Calculated properties

CO$_{2}$ (space group P4$_{2}$/mnm, No. 136) | PBEsol+D3(BJ) | electron effective mass m* 0.73 m0
MoReS4 (space group P-3m1), at 0.5 GPa | r2SCAN+D3(BJ) | V/N 17.6 Å^3/atom
Zr4FeGa (space group P4/mcc) | PET-OMat-S (machine-learned potential) | E$_{f}$ -0.31 eV/atom
Ni2AgS4 (space group P2/m), -2.4% biaxial strain in the (001) plane | HSE | calculated energy gap 0.00 eV
Co$_{3}$Pd$_{2}$ (space group P4/mmm, No. 123) | EAM (force field) | lowest optical-branch frequency at the BZ center (negative for an imaginary mode) 55.12 cm⁻¹
Ga$_{4}$AlInN$_{6}$ (space group Cmmm, No. 65), +1.6% [001] uniaxial strain | PET-OMat-S (machine-learned potential) | lowest optical-branch frequency at the BZ center (negative for an imaginary mode) -148.2 cm⁻¹
VPt$_{2}$S$_{2}$Se$_{4}$ (space group P3m1, No. 156), antiferromagnetic order between adjacent (0001) planes | HSE06+D3(BJ) | magnetic moment 0.00 μB per atom
ordered Cd$_{0.25}$Hg$_{0.75}$S$_{0.5}$Te$_{0.5}$ (space group R3m, No. 160), -1% [1-100] uniaxial strain | GGA-PBEsol | V/N 29.7 Å^3/atom
Cu$_{4}$In$_{3}$Sn$_{3}$ (space group P3m1, No. 156), same cell size and shape as Au$_{4}$In$_{3}$Sn$_{3}$ | BEEF-vdW | calculated energy gap 0.00 eV
NaCuIn$_{2}$Se$_{4}$ (space group Aem2, No. 39) | r²SCAN | strong-absorption onset (α = 10 μm⁻¹) 1.758 eV | power reflection coefficient at 589 nm 29.98 % | RI at 589 nm 2.961 | k at 589 nm 1.107 | RI at 193 nm 2.027 | k at 193 nm 1.635
C$_{6}$HF$_{2}$N$_{3}$O$_{6}$ (space group C2, No. 5), P = 1.5 GPa | TASK (remark: doubtful) | electron effective mass m* 5.38 m0
Zr$_{4}$W (space group I4/m, No. 87) | PET-OMat-S (machine-learned potential) | VRH shear modulus G 23.89 GPa | VRH-averaged elastic modulus E 65.69 GPa | single-crystal elastic constant C11 114.4 GPa | single-crystal elastic constant C12 71.36 GPa | single-crystal elastic constant C13 69.88 GPa | single-crystal elastic constant C33 140.6 GPa
CaH$_{4}$O$_{2}$Br$_{2}$ (space group C2/m, No. 12) | SG4 | V/N 18.8 Å^3/atom
LaSc2Si4 (space group Immm) | SG4 | V/N 19.0 Å^3/atom
TiVF$_{6}$ (space group I4/mmm, No. 139) | r²SCAN | E$_{f}$ -3.52 eV/atom
Ba$_{3}$Te$_{2}$O$_{9}$ (space group R-3m, No. 166) | HSE | calculated minimum direct band gap 1.591 eV | VRH shear modulus G 56.51 GPa | VRH-averaged elastic modulus E 142.3 GPa | single-crystal elastic constant C11 206.6 GPa | single-crystal elastic constant C12 62.60 GPa | single-crystal elastic constant C13 52.88 GPa